DFT results

A Cd dopant on an In site (site 1 of 2) in Ag1 In4 Zr5 (space group P4/mmm) (substitution level 1/16) was studied in GGA-PBEsol, where its DOS within ~0.4 eV of E_F equals 0.693 states/eV per atom.